DFT results

Co7NiCu4 (P3m1) by LDA → DOS within ~0.4 eV of E_F 0.955 states/eV per atom, degree of spin polarisation around E_F -23.73 %, highest spin moment of any atom 1.492 μB
Ti3Sn (Pm-3m) by r²SCAN → DOS within ~0.4 eV of E_F 1.347 states/eV per atom
ordered AlAs0.5Sb0.5 (C2/m) by r²SCAN → DOS within ~0.4 eV of E_F 0.335 states/eV per atom
Au4AgCu2 (Pbam) by r2SCAN+D3(BJ)-ATM → DOS within ~0.4 eV of E_F 0.294 states/eV per atom